DFT results

Calculations on vanadium (V, which isn't a vacancy) on La's site in hexagonal La2O3 (P-3m1) (charge 0, spin 1, about C3v symmetry, nucleus: La with 7 O at 2.36 to 2.75 Å, 3.93 Å from the atom with the most spin, mean of 6 alike) with HSE (remark: hardly checked against measurements for such a metal; the isotropic part lacks core polarization) yield a ¹³⁹La isotropic hyperfine coupling constant of -1.76 MHz and an anisotropic ¹³⁹La hyperfine coupling constant b (A∥ = a + 2b) of -0.21 MHz.